Computed values

According to r²SCAN on HSE06 geometries, S incorporated on the O sublattice adjacent to Cu incorporated on the Zn sublattice in OZn (charge +1, spin 1, about Cs symmetry, nucleus: Zn with 4 O at 1.94 to 2.03 Å, 3.03 Å from the atom with the most spin) (remark: another electronic state than HSE06's; the isotropic part lacks core polarization) has an isotropic ⁶⁷Zn hyperfine coupling a of -3.79 MHz and an axial ⁶⁷Zn hyperfine coupling b (A∥ = a + 2b) of 0.51 MHz.